Simulation summary

a-In-Ga-O (cation ratio In:Ga = 1:5), Ga atom (neighbours O at 1.85, 1.86, 1.90 and 2.21 Å; H at 1.67 Å; nearest metal Ga at 2.94 Å; 1.67 Å from the defect) at an O vacancy holding two H (charge 0; as two H on metals; the missing O was bonded to 3 Ga; nearest metals Ga at 1.9 Å, Ga at 1.9 Å, Ga at 2.1 Å, Ga at 3.1 Å and Ga at 3.6 Å)
functional: LAK on r2SCAN geometries
remark: such values missed their lab check; a learned potential made the glass
⁷¹Ga quadrupolar coupling constant C_Q: 14.9 MHz
η (EFG): 0.79

a-Ga-Zn-O (cation ratio Ga:Zn = 2:1), Ga atom (neighbours O at 1.86, 1.87, 1.89 and 2.18 Å; H at 1.72 Å; nearest metal Ga at 2.87 Å; 1.72 Å from the defect) at an O vacancy holding one H (charge -1; as H on metal; the missing O was bonded to 2 Ga and 1 Zn; nearest metals Ga at 1.8 Å, Ga at 1.9 Å, Ga at 3.1 Å, Ga at 3.1 Å and Zn at 3.3 Å)
functional: LAK on r2SCAN geometries
remark: such values missed their lab check; a learned potential made the glass; metals trap two of the electrons
⁷¹Ga quadrupolar coupling constant C_Q: 13.4 MHz
η (EFG): 0.27

a-In–Ga–Zn–O with cation ratio In:Ga:Zn = 1:2:1, Ga atom (bonded to 4 O; 3.21 Å from the defect) at an O vacancy holding two H (charge +2; as one H on metal and a hydroxyl; the missing O was bonded to 2 In, 1 Ga and 1 Zn; nearest metals Zn at 2.0 Å, In at 2.2 Å, In at 2.3 Å, Ga at 2.5 Å and In at 3.4 Å)
functional: DFT-r2SCAN
remark: such values missed their lab check; a learned potential made the glass
⁷¹Ga quadrupolar coupling constant C_Q: 13.7 MHz
η (EFG): 0.46

a-In–Ga–Zn–O with cation ratio In:Ga:Zn = 4:1:1, Ga atom (bonded to 4 O at 1.85 to 1.93 Å), quenched structure 6, no defects
functional: r2SCAN with semicore states
remark: such values missed their lab check; a learned potential made the glass; the sign means little, as η is near 1
⁷¹Ga quadrupolar coupling constant C_Q: 17.3 MHz